Simulation summary

compound & space group & case & measured & method & remark & result \\
\hline
EuPbTe₂ & R3̄m & - & - & DFT (PBE) & - & heat of formation -1.03 eV per atom \\
YAlS₃ & Pm3̄m & under an applied pressure of 2.5 GPa & - & DFT (PBEsol) & doubtful & DOS within ~0.2 eV of E_F 0.119 states/eV per atom \\
HfSiO₄ & Cmmm & - & - & DFT (PBE) & - & average electron effective mass 0.51 mₑ \\
Co₇Si₄ & P6̄m2 & - & - & DFT (PBE) & - & heat of formation -0.36 eV per atom \\
CrF₃ & R3̄c & ferromagnetic (0001) sheets with alternating magnetization & - & PBEsol+U & - & calculated bandgap energy 3.05 eV \\
LuBiAl₂O₆ & P4/mmm & under an applied pressure of 2.5 GPa & - & DFT (PBE) & - & cell volume per atom 10.3 Å³/atom \\
MgHfTi₂ & Pmm2 & under an applied pressure of 8 GPa & - & DFT (PBEsol) & - & DOS within ~0.2 eV of E_F 1.238 states/eV per atom \\
FeCoF₄ & Cmmm & - & - & DFT (PBE) & - & magnetic moment per atom 0.23 μ_B/atom \\
HfSiTe & - & 2D form, isotropic in-plane strain of +2% & - & MS2 & doubtful & DOS within ~0.2 eV of E_F 0.286 states/eV per atom \\
SrSnS₃ & R3m & - & - & DFT-LDA & - & average electron effective mass 0.25 mₑ \\
ordered GeS₀.₇₅Te₀.₂₅ & R3̄m & - & - & DFT-LDA & - & cell volume per atom 20.2 Å³/atom \\
PbMgS2 & R-3m & - & - & DFT (PBE) & - & average electron effective mass 0.31 mₑ \\
cubic SrTiO3 & Pm-3m & - & - & DFT (PBE) & doubtful & hole conductivity effective mass (directional harmonic mean) 1.166 mₑ \\
Cu₃Bi & Fm3̄m & - & - & DFT (PBEsol) & - & lowest zone-center optical phonon frequency (negative if imaginary) 74.53 cm^-1 \\
Pb₃CdSSe₃ & R3m & - & - & DFT (PBE) & - & elastic stiffness coefficient c13 38.32 GPa; elastic stiffness coefficient c33 76.41 GPa; elastic stiffness coefficient c44 25.98 GPa; ν (Hill average) 0.315; polycrystalline longitudinal sound velocity 3.292 km s⁻¹; transverse sound velocity v_t of the polycrystalline aggregate 1.710 km s⁻¹ \\
Br₂Cl₃F₃ & Cm & -3.6% axial strain along [010] at fixed cross-section & - & PBE+D3(BJ) & doubtful & hole conductivity effective mass (directional harmonic mean) 3.182 mₑ \\
ordered Rb₀.₅K₀.₅CdF₃ & Fm3̄m & - & - & SevenNet-l3i5 (machine-learned potential) & - & cell volume per atom 18.1 Å³/atom \\
TiWMoAl & F4̄3m & - & - & DFT (PBEsol) & - & DOS within ~0.2 eV of E_F 1.032 states/eV per atom; mean magnitude of the group velocity on the Fermi surface 2.499 10⁵ m/s \\
löllingite (FeAs₂) & - & - & - & DFT (PBEsol) & - & calculated lowest direct bandgap 0.455 eV \\
ScInGa₂O₆ & P3̄m1 & (101̄0) in-plane biaxial strain of -3% & - & HSE06 hybrid DFT & - & calculated lowest direct bandgap 4.213 eV \\
Pb2ZrTiO6 & P4mm & +1.6% biaxial strain in the (001) plane & - & SevenNet-l3i5 (machine-learned potential) & - & cell volume per atom 14.3 Å³/atom \\
B2 NiAl & Pm3̄m & - & - & DFT (PBE) & without LO-TO splitting & highest-frequency Γ mode without LO–TO splitting 290 cm^-1 \\
ScB5N6 & Cm & - & - & PET-MAD-S 1.6 (machine-learned potential) & doubtful: it includes the strain energy of another functional's geometry & heat of formation -1.30 eV per atom \\
wurtzite AlN & - & - & band gap = 6.2 eV (wurtzite, 300 K, direct) & HSE06 hybrid DFT & - & calculated lowest direct bandgap 5.731 eV \\